DFT results

r2SCAN+D3(BJ) predicts that a nanosheet of tantalum(IV) telluride in R3m (1 layer) has a work function of 5.01 eV.
DFT (PBEsol) predicts that a (001)-oriented surface of Y3AlSe2 in Immm (6.3 Å film) has a work function of 3.03 eV.
optB88-vdW gives a (110)-oriented surface of Fe3Al2B2 in Cmmm (11.4 Å film) a work function of 4.62 eV.
BEEF-vdW gives a (11-20)-oriented surface of HfTa2Nb2 in R-3m (11.7 Å film) a work function of 4.71 eV.
DFT (r2SCAN) gives the (001) surface of AgAl in Fd-3m (4.0 Å film) (remark: doubtful: the k-mesh, or the interpolation on it, may be too coarse) a work function of 4.17 eV.
DFT (r2SCAN) predicts that a (001)-oriented surface of HfGaAl in P4/nmm (14.0 Å film) has a work function of 4.13 eV.
r2SCAN+D3(BJ) gives a nanosheet of Zr2SeTe3 in P-3m1 (1 layer) a work function of 5.00 eV.
hybrid DFT (HSE06) gives a (11-20)-oriented surface of HfTi3As2P2 in P3m1 (5.3 Å film) a work function of 4.28 eV.
BEEF-vdW predicts that a (010)-oriented surface of VNiSi in Pnma (5.3 Å film) (remark: doubtful) has a work function of 4.79 eV.
vdW-DF2 gives a neutral S vacancy (site 1 of 8) in a sheet of HfZr2TiS8 (36-atom cell) a work function of 5.48 eV.
hybrid DFT (HSE06) gives the (11-20) surface of PtNi3 in R-3m (5.2 Å film) (remark: doubtful) a work function of 4.28 eV.
MGGAC predicts that a (111)-oriented surface of Ca8Rh in Fm-3m (19.1 Å film) has a work function of 2.92 eV.
DFT (LDA) gives a (001)-oriented surface of Pd6CuAl2 in Fmmm (12.1 Å film) a work function of 5.07 eV.
DFT (LDA) predicts that a (100)-oriented surface of CrIr2Rh in I-4m2 (7.5 Å film) (remark: doubtful) has a work function of 4.99 eV.
GAM predicts that Te substituting for I in a sheet of CdI2 (1 in 24) has a work function of 5.92 eV.
r2SCAN-L gives a (110)-oriented surface of IrPtGe4 in I4_1/amd (8.4 Å film) a work function of 4.75 eV.